Calculated properties

Within r²SCAN, Au2CaSi2 (No. 139) is found to have a shear modulus of 41 GPa and a Young's modulus of 108 GPa.
tribarium tungstate (Ba3WO6) (No. 225) was studied in r²SCAN, where its net magnetic moment equals 0.00 μB/atom.
PNH3Cl3 (Cmc21) (no spin) was studied in r2SCAN+D4, where its theoretical band gap equals 3.55 eV.
CrFeNa2S4 (No. 13) was studied in r²SCAN, where its largest atomic moment equals 3.81 μB and its magnetisation equals 0.00 T.
Within r²SCAN, TaLiS3 (No. 8) is found to have a volume of 20.3 Å³/atom.
LiAl(BH4)4 (I-4) was studied in r2SCAN+rVV10, where its density equals 0.80 g/cm³, its energy above competing phases equals 6 meV/atom and its cohesive energy equals 3.26 eV/atom.
Cu2SrO3 (No. 65) was studied in HSE06, where its net magnetic moment equals 0.00 μB/atom.
Within r²SCAN, CrAs2O7 (No. 5) (remark: the magnetic order is undecided) is found to have a largest atomic moment of 1.68 μB, a magnetisation of 0.20 T and a lead of parallel spins over the best other order of 1 meV per magnetic atom.
Within r2SCAN+D4, C3H3S2Br (No. 11) is found to have a net magnetic moment of 0.00 μB/atom.
Th3SiAs2 (No. 129) was studied in r²SCAN, where its formation energy equals -1.32 eV/atom.
Within r2SCAN+U, NiCs3SiO5 (No. 9) is found to have a formation energy of -1.99 eV/atom.
AgCNO (No. 63) was studied in HSE06, where its theoretical least direct gap equals 3.38 eV.